DFT results

| formula | system | method | remark | result |
|---|---|---|---|---|
| 4H-SiC(0001), with one H on each top Si atom | etch step (*C)Si(OH)3 + H2O(g) + H2O(g) → *CH + H2O(g) + Si(OH)4(g) (H2O breaking the last Si-C back bond, with a second H2O as the proton's relay; once the site has reacted with 2 H2O), 0.98 nm² cell | RPBE//r2SCAN+rVV10 | not checked against measurements; may include the relief of strain in an etched pit; on the hexagonally stacked one of this polytype's two terraces; other bonds change too | reaction energy (from the separated reactants to the separated products) -3.67 eV; reaction energy (from the separated reactants to the adsorbed products, before desorption) -3.68 eV; desorption energy of both gaseous products 0.01 eV |
| the reaction SiF4* → SiF3* + F* on Ir(100) | - | rev-vdW-DF2 | not checked against measurements | reaction energy (each species adsorbed separately) 0.15 eV |
| the reaction Rh(CH2CHCH2)2* + H* → Rh(CH2CHCH2)* + CH3CHCH2* on Rh(100) | - | r2SCAN+rVV10//rev-vdW-DF2 | this method puts whole depositions too far uphill | reaction energy (each species adsorbed separately) 0.51 eV |
| non-crystalline SrTiO3 | reaction Sr-O + NH3 → Sr-NH2 + H-O of one molecule with one Sr-O bond, low-product bond of 2.61 Å, the attacked Sr in 8-fold O coordination, the leaving O linked to 1 Ti and 3 Sr at 87°, 104° and 159° to the bond | rev-vdW-DF2 on r2SCAN+rVV10 geometries | the same calculation in r2SCAN+rVV10 missed its lab check on reaction energies; a learned potential made the glass; other bonds change too; the search is unsure in glasses with a metal; the attacked bond doesn't fully break | reaction energy (from the free gas and the empty glass, negative if favourable) 0.34 eV |
| dissociation of adsorbed SiIN(CH3)2 into adsorbed SiN(CH3)2 and I on Mo/Si-terminated tetragonal MoSi2(110) | - | RPBE//rev-vdW-DF2 | not checked against measurements; an adsorbate has partly split | reaction energy (each species adsorbed separately) -0.16 eV |
| RuF5* → RuF4* + F* on Al/Ru-terminated RuAl(110) | - | optB88-vdW//rev-vdW-DF2 | this method puts whole depositions too far uphill | reaction energy (each species adsorbed separately) -1.07 eV |
| H atom transfer from adsorbed CH3CCH2 to the Al-terminated NiAl(100) surface, leaving CH3CCH* | - | r2SCAN+rVV10//rev-vdW-DF2 | not checked against measurements | reaction energy (each species adsorbed separately) -0.25 eV |
| CH4* → CH3* + H* on Al/Sc-terminated Al3Sc(111) with 8.6 CH3 per nm² already adsorbed | 1.16 nm² of surface per periodic cell | optB88-vdW//rev-vdW-DF2 | not checked against measurements | reaction energy (each species adsorbed separately) 0.85 eV |